DFT results

Compound & Space group & System & Theory & Remark & Result \\
\hline
bare m-HfO$_{2}$($\bar{1}$11) surface & - & C atom (bonded to 3 H and C; one of 2 alike) of intact adsorbed acetylacetone (enol), coverage 0.76 × 10¹⁴ cm⁻² & PBEsol ΔSCF on r2SCAN+rVV10 geometries & its lab check passed, but had no case like this; at best metastable, as a reacted form is lower & core-level C 1s binding energy (from the vacuum level of the adsorbate-free surface, calibrated to one measured line) 289.96 eV \\
the aqueous cleavage of the Si-O bond of Si(OH)F2-OSi(OH)3 (a cluster model of SiO2) by F⁻ & - & 3 further explicit waters, etchant at 1 mol/L, associative path & ωB97M-V/SMD//B3LYP-D4 & this method missed its lab check & Gibbs energy of the product complex relative to the separated reactants (25 °C) -18.6 kJ/mol \\
AlH(CH$_{3}$)F(ads) on Al$_{3}$Ta(110) with Al termination & - & - & rev-vdW-DF2 & this method missed its lab check on binding energies & harmonic free energy of adsorption at 10 Pa (200 °C) -0.63 eV; harmonic free energy of adsorption at 10 Pa (300 °C) -0.36 eV; harmonic free energy of adsorption at 10 Pa (400 °C) -0.08 eV \\
cubic AsB & - & phosphorus on the boron site, N$_{defect}$ = 1E+20 cm-3, zero defect charge & r2SCAN + T-matrix and Boltzmann transport & this method missed its lab check; rough, as its electronic state depends on the k-points & reduction of the lattice thermal conductivity at 300 K 93 %; added thermal resistivity at 300 K 9.6 m K/kW \\
bulk HfF4 & C2/c & etch reaction HfF4(s) + CH3COOH(g) → HfF3(CH3COO)(g) + HF(g) & r2SCAN+rVV10 & - & overall reaction energy per atom removed 2.78 eV \\
Ru(10$\bar{1}$5) with adsorbed CHCHCCO & - & - & RPBE//rev-vdW-DF2 & the same calculation in rev-vdW-DF2 missed its lab check & formation energy (against CH4(g), H2O(g) and H2(g)) 5.58 eV \\
p(2×2)-O/Ir(111) (0.25 ML, fcc hollow) & - & C atom (bonded to 2 H, C and Al; one of 3 alike) of intact adsorbed AlEt3, coverage 0.98 × 10¹⁴ cm⁻² & r2SCAN+rVV10 & at best metastable, as a reacted form is lower & bond length C-H 1.10 Å; bond length C-C 1.51 Å; bond length C-Al 2.00 Å; height above the adsorbate-free surface's top heavy atom 2.4 Å \\
($\bar{2}$01) slab in vacuum with 4 cation layers cleaved from bulk θ-Al$_{2}$O$_{3}$ (space group C2/m) & - & indices in the a, b, c = 11.8, 2.9, 5.6 Å setting, adsorbate-free & HSE06 on r2SCAN+rVV10 geometries & not checked against measurements; the film left that phase as it relaxed, and what it became depends on the search; the k-mesh can miss a band edge & ionisation energy (mean of both faces) 8.78 eV; electron affinity (mean of both faces) 2.69 eV; theoretical band gap (counting any surface states) 6.10 eV \\
polar Pca2₁ ZrO$_{2}$ with cation-site fractions of 6.25% La and 6.25% Ta & - & (001) epitaxial film, 0% biaxial strain, alloy modeled by one Zr$_{28}$La$_{2}$Ta$_{2}$O$_{64}$ SQS & r2SCAN+rVV10 & not checked against measurements & lattice constant a 5.290 Å; lattice constant b 5.097 Å; lattice constant c 5.116 Å \\
gas-phase reaction Cu(OtBu) → Cu + OtBu & - & - & ωB97M-V//PBE0-D3(BJ) & not checked against measurements & bond dissociation enthalpy at 298 K 259.1 kJ/mol; Gibbs energy of reaction at 298 K and 1 bar 222 kJ/mol; Gibbs energy of reaction at 500 K and 1 bar 195 kJ/mol; Gibbs energy of reaction at 700 K and 1 bar 169 kJ/mol \\
aqueous In-O scission with H$_{2}$O$_{2}$ as the etching species (no O-O cleavage, In(OH)F(H$_{2}$O)-OIn(OH)$_{2}$(H$_{2}$O) cluster for In$_{2}$O$_{3}$) & - & 1 M etchant, 3 more waters treated explicitly, bond from the metal to the incoming group forms first & ωB97M-V/SMD//B3LYP-D4 & this method missed its lab check; the metal has fewer neighbors than in many solids, so may react far more easily than its film; the metal may hold too few waters; ωB97M-V's barriers on metals are below measured ones; forms with a further bridge, which can be much lower, were left out & gas-phase electronic part of the Gibbs energy barrier at 25 °C 11.1 kJ/mol; continuum solvation part of the Gibbs energy barrier at 25 °C 46.4 kJ/mol; zero-point part of the Gibbs energy barrier at 25 °C -4.9 kJ/mol; thermal enthalpy part of the Gibbs energy barrier at 25 °C -1.8 kJ/mol; entropic (-TΔS) part of the Gibbs energy barrier at 25 °C 2.6 kJ/mol \\
single gas-phase pair of neutral Ru and Pd atoms & - & lowest state identified, spin-unrestricted SCF & scalar-relativistic Hartree-Fock & unlike r2SCAN's & net number of unpaired spins (0.45 Å apart) 4; net number of unpaired spins (0.6 Å apart) 4; net number of unpaired spins (0.7 Å apart) 4; net number of unpaired spins (0.8 Å apart) 4; net number of unpaired spins (1 Å apart) 4 \\
gas-phase dissociation SbMe2 → SbMe + CH3 & - & - & ωB97M-V//ωB97X-D3(BJ) & not checked against measurements & bond dissociation energy at 0 K 2.29 eV \\
an adatom of C on free-standing monolayer 2H-WSe2 & - & - & HSE06 hybrid DFT & the same atoms are lower as another defect; such sites, shapes and spins missed their lab check & net spin moment (charge +2) 0.0 μB; distance from the C atom to its nearest neighbour, Se (charge +2) 1.95 Å; height of the C atom above the sheet's outer atomic plane (charge +2) 0.21 Å; Bader charge of the C atom (charge +2) -0.89 e; net spin moment (charge +1) 1 μB; distance from the C atom to its nearest neighbour, Se (charge +1) 1.92 Å \\
MoCp2 adsorbed on Mo/Si-terminated tetragonal MoSi2(110) & - & - & rev-vdW-DF2 & this method missed its lab check & formation energy (against Mo(s), CH4(g) and H2(g)) 9.78 eV \\
β-Ga2O3 & C2/m & vacancy of O next to a vacancy of O, on the O site with 3 Ga neighbours at a mean 1.91 Å and the O site with 3 Ga neighbours at a mean 1.87 Å, net spin 1 μB at charge +1 and 0 μB at charge 0, in a metastable form at charge 0 & HSE06 hybrid DFT & one charge is never the lowest (negative U) & mass-weighted displacement ΔQ between the charge states (+1/0) 3.89 amu^½ Å; largest displacement of an atom between the charge states (+1/0) 0.29 Å \\